When CuNi5Al2 (I4/mmm) is calculated with EAM (force field), the frequency of the lowest Γ-point optical mode (negative values denote imaginary frequencies) is 89.43 cm⁻¹. We ran MACE-MPA-0 (machine-learned potential) on AlZn<sub>2</sub>AgTe<sub>4</sub> (#121) and found that its frequency of the lowest Γ-point optical mode (negative values denote imaginary frequencies) is 38.26 cm⁻¹. We ran PET-MAD-S 1.6 (machine-learned potential) on Ta<sub>6</sub>ZrC<sub>7</sub> (#12) and found that its frequency of the lowest Γ-point optical mode (negative values denote imaginary frequencies) is 78.09 cm⁻¹. When Ag<sub>2</sub>Co<sub>3</sub>Mo<sub>3</sub> (#25) is calculated with PBEsol, the frequency of the lowest Γ-point optical mode (negative values denote imaginary frequencies) is 63.15 cm⁻¹. When HfZr2NiSi4 (Pm) is calculated with MACE-MPA-0 (machine-learned potential), the frequency of the lowest Γ-point optical mode (negative values denote imaginary frequencies) is 90.24 cm⁻¹. When Zn<sub>6</sub>TiLu<sub>5</sub> (#71) is calculated with MACE-MPA-0 (machine-learned potential), the frequency of the lowest Γ-point optical mode (negative values denote imaginary frequencies) is 39.18 cm⁻¹. We ran PBEsol on Ni<sub>2</sub>PdPtMn<sub>2</sub> (#123) and found that its frequency of the lowest Γ-point optical mode (negative values denote imaginary frequencies) is 81.03 cm⁻¹. When ZrTiV3Co (R3m) is calculated with PET-OMat-S (machine-learned potential), the frequency of the lowest Γ-point optical mode (negative values denote imaginary frequencies) is 106.2 cm⁻¹. We ran PBEsol on ZrPdAg (I4mm) and found that its frequency of the lowest Γ-point optical mode (negative values denote imaginary frequencies) is 134.3 cm⁻¹. When TaFe4Hg (F-43m) is calculated with MACE-MPA-0 (machine-learned potential), the frequency of the lowest Γ-point optical mode (negative values denote imaginary frequencies) is 120.8 cm⁻¹. When FeZrYGe<sub>2</sub> (#12) is calculated with PBEsol, the frequency of the lowest Γ-point optical mode (negative values denote imaginary frequencies) is 94.40 cm⁻¹. We ran PBEsol on Pt<sub>3</sub>OsY<sub>2</sub>Si<sub>4</sub> (#115) and found that its frequency of the lowest Γ-point optical mode (negative values denote imaginary frequencies) is 68.09 cm⁻¹. We ran PET-MAD-S 1.6 (machine-learned potential) on Rb2Cd2PBi (P4mm) and found that its frequency of the lowest Γ-point optical mode (negative values denote imaginary frequencies) is 52.30 cm⁻¹. When Al<sub>5</sub>CuAgIr (#156) is calculated with MACE-MPA-0 (machine-learned potential), the frequency of the lowest Γ-point optical mode (negative values denote imaginary frequencies) is 54.52 cm⁻¹. When PtPd<sub>5</sub> (#189) is calculated with r²SCAN, the frequency of the lowest Γ-point optical mode (negative values denote imaginary frequencies) is 56.13 cm⁻¹. When InCu<sub>2</sub>Gd<sub>2</sub> (#127) is calculated with PBEsol, the frequency of the lowest Γ-point optical mode (negative values denote imaginary frequencies) is 69.55 cm⁻¹. When Pd<sub>5</sub>Fe (#65) is calculated with PET-OMat-S (machine-learned potential), the frequency of the lowest Γ-point optical mode (negative values denote imaginary frequencies) is 117.4 cm⁻¹. When ScB<sub>2</sub>C (#51) is calculated with PET-OMat-S (machine-learned potential), the frequency of the lowest Γ-point optical mode (negative values denote imaginary frequencies) is 194.2 cm⁻¹. We ran r²SCAN on Zr<sub>2</sub>HfN<sub>3</sub> (#11) and found that its frequency of the lowest Γ-point optical mode (negative values denote imaginary frequencies) is 113.8 cm⁻¹. We ran PBEsol on Ir<sub>2</sub>FeCd (#225) and found that its frequency of the lowest Γ-point optical mode (negative values denote imaginary frequencies) is 134.0 cm⁻¹. We ran SevenNet-0 (machine-learned potential) on Ti6Sb2O (C2/m) and found that its frequency of the lowest Γ-point optical mode (negative values denote imaginary frequencies) is 73.20 cm⁻¹. We ran PET-OMat-S (machine-learned potential) on AlCuY<sub>2</sub> (#123) and found that its frequency of the lowest Γ-point optical mode (negative values denote imaginary frequencies) is 103.4 cm⁻¹. When Ag3Cu3Al (R3m) is calculated with EAM (force field), the frequency of the lowest Γ-point optical mode (negative values denote imaginary frequencies) is 36.68 cm⁻¹. We ran MACE-MPA-0 (machine-learned potential) on Cu<sub>2</sub>Ni<sub>5</sub>Cr (#139) and found that its frequency of the lowest Γ-point optical mode (negative values denote imaginary frequencies) is 139.5 cm⁻¹.